monoclinic Ba2RuO2Se2 (C2/m), (001) facet, terminated by BaSe over O, from the bulk band edges by HSE06 → electron affinity 2.22 eV
PbFCl-type NdSeF, (001) facet, terminated by Se over Nd, from the bulk band edges by HSE06 (remark: 4f levels left out) → electron affinity 4.89 eV
BaSiN2 (Cmce), (010) surface, ending in Ba over 2 N, from the bulk band edges by r²SCAN (remark: The ionisation energy lies outside the usual range, so it may be wrong) → electron affinity -1.79 eV
hexagonal Cs3Cr2Cl9 (P63/mmc), (10-11) facet, terminated by Cl over Cs, from the bulk band edges by HSE06 → electron affinity 3.22 eV
ScF3 (Pm-3m), (110) surface, ending in half a plane of F over ScF, from the bulk band edges by HSE06 → electron affinity 4.38 eV
cubic MgFe2O4 (Fd-3m), (310) facet, terminated by half a plane of FeO2 over O, from the bulk band edges by r²SCAN+U → electron affinity 4.27 eV
Na3NbS4 (Fdd2), (100) surface, ending in S over half a plane of S and S, from the bulk band edges by r²SCAN → electron affinity 3.99 eV
hexagonal Ba5Ru2O10 (P63/mmc), (10-10) facet, terminated by half a plane of Ba4O2 over 2 O, from the bulk band edges by HSE06 → electron affinity 1.61 eV